Simulation summary

[PBEsol] orthorhombic Nb₂Ga₃Si (Fddd, orthorhombic): volume = 15.6 Å³ per atom
[r²SCAN+SOC] monoclinic Au₃Cu₇ (C2/m, monoclinic), +2.4% uniaxial deformation along [100]: calculated band gap = 0.00 eV